According to LAK on r2SCAN geometries, an In atom (bonded to 5 O; 3.99 Å from the defect) (the higher in coupling of 2 such) at an O vacancy (charge 0; the missing O was bonded to 4 In; nearest metals In at 2.0 Å, In at 2.0 Å, In at 2.4 Å, In at 2.7 Å and In at 4.0 Å) in amorphous-phase In<sub>2</sub>O<sub>3</sub> (remark: such values missed their lab check, which had only other elements; a learned potential made the glass; it may ionize in a larger cell; the sign means little, as η is near 1) has a ¹¹⁵In quadrupole coupling C_Q (eQV_zz/h) of -159 MHz.

At the PBEsol (partly with r2SCAN force constants) + T-matrix level, a substitutional zinc impurity at the aluminum site in B3 AlAs (net charge -1 e) (remark: not checked against measurements; the defect's scattering is probably a little low; a weak resonance can come from the cell's size) shows a resonance frequency for phonon scattering of 2.0 THz.

According to ωB97M-V/SMD//B3LYP-D4, the first intermediate in the aqueous cleavage of the Si-Si bond of Si(OH)3-SiH3 (a cluster model of silicon) by OH⁻ (1 further explicit water, etchant at 1 mol/L, associative path; at this point: adduct) has a Wiberg bond index (WBI) for the Si-Si bond to the departing group of 0.83, a central Si atomic charge (IAO) of 1.55 e and a q<sub>IAO</sub>(leaving Si) of 0.21 e.

According to rev-vdW-DF2, Ti<sub>4</sub>P<sub>3</sub> (I-43d) has an ω<sub>max</sub> (no LO–TO splitting) of 396 cm⁻¹, a phonon zero-point energy of 0.048 eV atom⁻¹ and a phonon entropy at 298 K per mole of formula units of 162.2 J/(mol K).

According to ωB97X-D3(BJ), gaseous AsOF⁻ (doublet, anion of: fluorooxoarsenic) has an As partial atomic charge (Hirshfeld) of -0.11 e, an O partial atomic charge (Hirshfeld) of -0.54 e, a F partial atomic charge (Hirshfeld) of -0.35 e, an As Hirshfeld spin population of 0.71, an O Hirshfeld spin population of 0.24 and a F Hirshfeld spin population of 0.04.

At the PBEsol on rescaled r2SCAN geometries level, a free-standing 0.49 nm diameter [100] nanowire of TaP (I41md) (4 atoms per repeat, as Ta2P2) (remark: not checked against measurements) shows a formation energy per atom relative to the parent bulk crystal at 0 K of 2.011 eV atom⁻¹ and a (E − E<sub>bulk</sub>)/A at 0 K (A the nominal surface area) of 2.54 J/m2.

At the hybrid DFT (HSE06) level, thallium at a substitutional site in Si-I (charge 0, spin 1/2, about C3v symmetry, nucleus: Tl with 4 Si at 2.52 to 2.64 Å, part of the defect, 2.64 Å from the atom with the most spin) (remark: probably depends on the cell's size) shows a Voronoi spin population of the atom of 0.099 electrons, a s-projected spin magnetization within the atom's PAW sphere of -0.003 electrons, a p-projected spin magnetization within the atom's PAW sphere of 0.061 electrons and a d-orbital spin population in the atom's PAW sphere of 0.007 electrons.

According to DFT (r2SCAN), a Zn atom (bonded to 4 O; 3.43 Å from the defect) at an O vacancy holding two H (charge 0; as two H on metals; the missing O was bonded to 3 In and 1 Zn; nearest metals In at 2.1 Å, Zn at 2.1 Å, In at 2.2 Å, In at 2.6 Å and Zn at 2.9 Å) in amorphous In-Zn-O with In:Zn = 1:3 (remark: such values missed their lab check; a learned potential made the glass) has a ⁶⁷Zn NMR quadrupolar coupling parameter C_Q of 7.8 MHz and an asymmetry parameter of the nuclear quadrupole interaction of 0.09.

According to rev-vdW-DF2, CH<sub>3</sub>N/HfN(100) with mixed Hf/N termination (remark: this method missed its lab check; the program warned about an electronic state) has a formation energy E<sub>f</sub> with respect to gaseous CH<sub>4</sub>, NH<sub>3</sub> and H<sub>2</sub> of 0.69 eV.

At the one-shot HSE06 on r2SCAN+rVV10 orbitals and geometries level, a free-standing α-PbO<sub>2</sub>-type (Pbcn) GeO<sub>2</sub>(110) slab with 5 cation layers (pristine surface, indexed using lattice parameters 4.3, 5.3 and 4.8 Å) (remark: this method missed its lab check; the k-mesh can miss a band edge) shows a mean bulk-based ionization potential (IP) of the top and bottom surfaces of 9.18 eV.

According to r2SCAN+rVV10, a free-standing (011) slab of polar orthorhombic (Pca21) Hf<sub>0.5</sub>Zr<sub>0.5</sub>O<sub>2</sub> with 8 cation layers (polar axis c, Hf and Zr in alternate planes, at +3% biaxial strain, bare, faces named by its polarization as cut) (remark: not checked against measurements; the film left that phase as it relaxed, and what it became depends on the search) has a d_7,8 (cation layers numbered from the P+ surface) of 1.031 angstrom.

According to r2SCAN+rVV10, an O atom (bonded to C, and to Si of the surface) of intact adsorbed butanal on amorphous Si3N4 with 4.3 NH2 and 4.3 NH per nm² (coverage 0.86 per nm²) (remark: one small patch, and a learned potential made the glass; the surface is metastable, as it has a lower form; at best metastable, as a reacted form is lower) has an internuclear distance of the oxygen-carbon bond of 1.39 angstrom, an adsorbate–surface O–Si bond length of 1.76 angstrom and a height above the topmost non-hydrogen atom of the adsorbate-free surface of -0.2 angstrom.